| Formula | Space group | Method | Result | measured |
|---|---|---|---|---|
| CdPo | F-43m | r2SCAN | density 6.93 g/cm³; energy above competing phases -220 meV/atom; cohesive energy 1.99 eV/atom; states at Fermi level 0.00 per eV per atom | density 7.2 g/cm³ (sphalerite) |
| hafnium gallium carbide (Hf₅Ga₂C₃) | R3̄m | r2SCAN | density 11.45 g/cm³; energy above competing phases 9 meV/atom; cohesive energy 6.94 eV/atom; states at Fermi level 0.23 per eV per atom | - |
| melilite-type Sr₂ZnGe₂OS₆ | - | r²SCAN+rVV10 | density 3.62 g/cm³; energy above competing phases -41 meV/atom; cohesive energy 4.36 eV/atom | density 3.588 g/cm³ (tetragonal, X-ray density) |
| MgV3O9 | C2/c | r²SCAN+U | density 2.58 g/cm³; energy above competing phases 125 meV/atom | - |